ordered Hf0.5Ti0.5B2 in No. 191, superlattice with 2/2 periodicity
functional: r2SCAN meta-GGA
density ρ: 8.110 g/cc
mean nearest-neighbour distance: 2.002 angstrom
lattice parameter a: 3.083 angstrom
c-axis lattice parameter: 13.41 angstrom
mean interatomic distance between titanium and its 12 nearest neighbouring atoms: 2.390 angstrom
mean interatomic distance between hafnium and its 12 nearest neighbouring atoms: 2.502 angstrom

Mg2HgZn3Te6 in P3m1
functional: r2SCAN meta-GGA
density ρ: 5.336 g/cc
mean nearest-neighbour distance: 2.699 angstrom
lattice parameter a: 4.448 angstrom
c-axis lattice parameter: 21.99 angstrom
average Te-site bond length (4 nearest neighbors): 2.734 angstrom

SrAg2Ge2 in No. 139
functional: r2SCAN meta-GGA
density ρ: 6.931 g/cc
mean nearest-neighbour distance: 2.726 angstrom
lattice parameter a: 4.457 angstrom
c-axis lattice parameter: 10.82 angstrom
average Ag-site bond length (4 nearest neighbors): 2.675 angstrom
experiment: a = 4.45, c = 10.85 Å (ThCr2Si2 type)

Ti2NbMoAl4 in No. 47
functional: r2SCAN meta-GGA
density ρ: 5.132 g/cc
mean nearest-neighbour distance: 2.743 angstrom
lattice parameter a: 3.678 angstrom
lattice constant b: 4.071 angstrom
c-axis lattice parameter: 8.484 angstrom
average Mo-site bond length (12 nearest neighbors): 2.796 angstrom

Zr2PtS4Se2 in No. 156
functional: r2SCAN+D3(BJ)
density ρ: 5.496 g/cc
mean nearest-neighbour distance: 2.534 angstrom
lattice parameter a: 3.669 angstrom
c-axis lattice parameter: 17.20 angstrom
average Zr-site bond length (6 nearest neighbors): 2.589 angstrom

SrNi3Si2 in No. 191
functional: r2SCAN meta-GGA
density ρ: 6.013 g/cc
mean nearest-neighbour distance: 2.474 angstrom
lattice parameter a: 5.389 angstrom
c-axis lattice parameter: 3.512 angstrom
average Ni-site bond length (4 nearest neighbors): 2.346 angstrom

Si2Al in P4/mmm
functional: r2SCAN meta-GGA
density ρ: 3.012 g/cc
mean nearest-neighbour distance: 2.557 angstrom
lattice parameter a: 2.621 angstrom
c-axis lattice parameter: 6.674 angstrom
average Si-site bond length (9 nearest neighbors): 2.682 angstrom

Pd2Ga3 in No. 164
functional: r2SCAN meta-GGA
density ρ: 8.650 g/cc
mean nearest-neighbour distance: 2.536 angstrom
lattice parameter a: 4.244 angstrom
c-axis lattice parameter: 5.194 angstrom
average distance from the Ga site to its first coordination shell: 2.767 angstrom

SrCd2Ag3 in No. 191
functional: r2SCAN meta-GGA
density ρ: 7.705 g/cc
mean nearest-neighbour distance: 2.949 angstrom
lattice parameter a: 5.852 angstrom
c-axis lattice parameter: 4.622 angstrom
average Cd-site bond length (6 nearest neighbors): 2.863 angstrom

AgLaPtAu in No. 160
functional: r2SCAN meta-GGA
density ρ: 11.87 g/cc
mean nearest-neighbour distance: 2.850 angstrom
lattice parameter a: 4.646 angstrom
c-axis lattice parameter: 14.35 angstrom
average Ag-site bond length (6 nearest neighbors): 2.779 angstrom

ordered Ag2Te0.25Se0.75 in No. 1
functional: r2SCAN meta-GGA
density ρ: 8.118 g/cc
mean nearest-neighbour distance: 2.683 angstrom
lattice parameter a: 4.484 angstrom
lattice constant b: 7.126 angstrom
c-axis lattice parameter: 7.859 angstrom
mean interatomic distance between tellurium and its 6 nearest neighbouring atoms: 2.851 angstrom

TiAl5Mo3Ni3 in No. 35
functional: r2SCAN meta-GGA
density ρ: 6.562 g/cc
mean nearest-neighbour distance: 2.531 angstrom
lattice parameter a: 3.979 angstrom
lattice constant b: 11.85 angstrom
c-axis lattice parameter: 6.943 angstrom
mean interatomic distance between titanium and its 14 nearest neighbouring atoms: 2.823 angstrom

LiTlS in P3m1
functional: r2SCAN meta-GGA
density ρ: 5.505 g/cc
mean nearest-neighbour distance: 2.569 angstrom
lattice parameter a: 3.977 angstrom
c-axis lattice parameter: 5.359 angstrom
average Li-site bond length (3 nearest neighbors): 2.384 angstrom

rock-salt MgSe in Fm-3m
functional: r2SCAN meta-GGA
density ρ: 4.206 g/cc
mean nearest-neighbour distance: 2.732 angstrom
lattice parameter a: 5.464 angstrom
d_min(Mg–any atom): 2.732 angstrom
experiment: density = 4.2 g/cm³ (rock salt), a = 5.45 Å (rock-salt, 298 K)

TaNiSi in P-6m2
functional: r2SCAN meta-GGA
density ρ: 11.04 g/cc
mean nearest-neighbour distance: 2.418 angstrom
lattice parameter a: 3.924 angstrom
c-axis lattice parameter: 3.021 angstrom
average Si-site bond length (3 nearest neighbors): 2.265 angstrom

Ge5C in No. 4
functional: DFT (PBEsol)
density ρ: 6.116 g/cc
mean nearest-neighbour distance: 2.188 angstrom
lattice parameter a: 5.607 angstrom
lattice constant b: 5.886 angstrom
c-axis lattice parameter: 6.183 angstrom
cell angle beta (conventional cell): 93.17 deg

Ca2HfZr3Ir4 in C222
functional: r2SCAN meta-GGA
density ρ: 9.691 g/cc
mean nearest-neighbour distance: 2.784 angstrom
lattice parameter a: 6.356 angstrom
lattice constant b: 11.04 angstrom
c-axis lattice parameter: 6.357 angstrom
mean interatomic distance between hafnium and its 4 nearest neighbouring atoms: 2.680 angstrom

Ir3InAl2 in No. 123
functional: r2SCAN meta-GGA
density ρ: 14.17 g/cc
mean nearest-neighbour distance: 2.616 angstrom
lattice parameter a: 2.978 angstrom
c-axis lattice parameter: 9.853 angstrom
average distance from the Ir site to its first coordination shell: 2.798 angstrom

NiAlGa in Amm2
functional: r2SCAN meta-GGA
density ρ: 5.778 g/cc
mean nearest-neighbour distance: 2.451 angstrom
lattice parameter a: 4.145 angstrom
lattice constant b: 5.207 angstrom
c-axis lattice parameter: 8.277 angstrom
average Al-site bond length (10 nearest neighbors): 2.637 angstrom

Ba2H2BrCl3 in No. 6
functional: r2SCAN meta-GGA
density ρ: 3.679 g/cc
mean nearest-neighbour distance: 2.481 angstrom
lattice parameter a: 5.243 angstrom
lattice constant b: 5.333 angstrom
c-axis lattice parameter: 7.473 angstrom
cell angle beta (conventional cell): 90.70 deg

Sc2InN3 in No. 12
functional: r2SCAN meta-GGA
density ρ: 5.785 g/cc
mean nearest-neighbour distance: 2.236 angstrom
lattice parameter a: 10.67 angstrom
lattice constant b: 3.223 angstrom
c-axis lattice parameter: 9.139 angstrom
cell angle beta (conventional cell): 115.6 deg

InAl2SbAs2 in No. 8
functional: r2SCAN meta-GGA
density ρ: 4.571 g/cc
mean nearest-neighbour distance: 2.520 angstrom
lattice parameter a: 13.96 angstrom
lattice constant b: 4.228 angstrom
c-axis lattice parameter: 5.986 angstrom
cell angle beta (conventional cell): 115.1 deg

Ca3In2As4 in No. 12
functional: HSE06 hybrid DFT
density ρ: 4.248 g/cc
mean nearest-neighbour distance: 2.725 angstrom
lattice parameter a: 14.23 angstrom
lattice constant b: 4.225 angstrom
c-axis lattice parameter: 10.84 angstrom
cell angle beta (conventional cell): 128.8 deg
experiment: Ca3In2As4 (orthorhombic): density = 4.69 g/cm³ (calculated from X-ray cell)

Al4GaAs5 in Imm2
functional: r2SCAN meta-GGA
density ρ: 4.011 g/cc
mean nearest-neighbour distance: 2.457 angstrom
lattice parameter a: 4.017 angstrom
lattice constant b: 20.07 angstrom
c-axis lattice parameter: 5.672 angstrom
average Al-site bond length (4 nearest neighbors): 2.458 angstrom